{"formula": "amorphous InGaZnO4 (cooled at 3 K/ps)", "case": "In atom (bonded to 6 O; to 5 O without the defect; 3.24 Å from the defect) at interstitial H (charge -1; as H on metal; nearest metals Ga at 1.7 Å, Zn at 1.8 Å, Ga at 2.5 Å, In at 2.9 Å and In at 3.2 Å)", "xc": "r²SCAN", "remark": "such values missed their lab check, which had only other elements; a learned potential made the glass; usually not the lowest form at this charge", "QCC C_Q for In-115 [MHz]": 249, "asymmetry η_Q of the quadrupole coupling tensor": 0.66}
{"formula": "GaMe2Cl adsorbed on α-cristobalite SiO2(101) with 4.9 single silanols per nm²", "case": "molecular adsorption, coverage 0.61 nm⁻²", "xc": "RPBE-D3//r²SCAN+rVV10", "remark": "the same calculation in r2SCAN+rVV10 missed its lab check; counts from the monomer, though the vapour can be largely dimers", "ΔE_ads (negative means binding) [eV]": -0.85}